Computed values

Calculations on an In atom (with a share of the trapped electrons; neighbours O at 2.14, 2.18 and 2.31 Å; nearest metal Ga at 2.70 Å; 3.66 Å from the defect) at interstitial H (charge -1; as a hydroxyl; nearest metals In at 2.6 Å, In at 2.8 Å, Ga at 2.9 Å, Ga at 3.0 Å and Ga at 3.4 Å) in amorphous ternary oxide containing indium and gallium in a mole ratio of 1 to 2 with HSE06 on r2SCAN geometries (remark: such values missed their lab check, which had only other elements; a learned potential made the glass; metals trap two of the electrons, and in HSE06 such forms are almost never as stable as charge +1) yield a C_Q (e²qQ/h) of ¹¹⁵In of -354 MHz and a η (EFG) of 0.71.

Calculations on a full inhibitor layer of octylphosphonic acid (bound by OctPO3H2 + NH2* → PC8H18O3* + NH3) on amorphous Si3N4, surface groups: 4.3 NH2/nm² + 4.3 NH/nm² (inhibitor coverage 4.3 nm⁻² (molecules), 1.16 nm² cell) with optB88-vdW//r2SCAN+rVV10 (remark: r2SCAN+rVV10 missed its lab check on layers' densities and losses; one patch of a glass that a learned potential made; the slab has a lower form) yield an average reaction energy per molecule of -1.97 eV and an energy change on re-adsorption of the most loosely bound inhibitor molecule of -1.95 eV.